DFT results

1. KTiS2 (R3m), neutral S vacancy (site 2 of 2), 28-atom cell: vdW-DF3-opt1 near-Fermi-level density of states (DOS, window half-width ≈ 0.4 eV) 0.648 states/eV per atom
2. Ba2YbReO6 (Fm-3m, #225), N replacing O, 1 out of 24: v2-sregTM near-Fermi-level density of states (DOS, window half-width ≈ 0.4 eV) 0.471 states/eV per atom
3. V3Al (Pm-3n), Nb substituting for Al, 1 in 8: r²SCAN near-Fermi-level density of states (DOS, window half-width ≈ 0.4 eV) 1.290 states/eV per atom
4. D022 Pd3In, Bi replacing Pd (site 2 of 2), 1 out of 24: optPBE-vdW near-Fermi-level density of states (DOS, window half-width ≈ 0.4 eV) 0.459 states/eV per atom